PBE0-D3(BJ)/SMD//B3LYP-D4 with no outer waters run on aqueous conversion of [WO(C3H2O4)(OH)(H2O)2] (distorted octahedral, doublet, ligand bound by 2 carboxyl O) to [WO(C3H2O4)(OH)(H2O)] (trigonal bipyramidal, doublet, ligand bound by 2 carboxyl O), balanced by liquid water; ligand, in any protonation state: malonate (remark: not checked against measurements) finished: standard free energy change ΔG° at 25 °C = 12.1 kJ/mol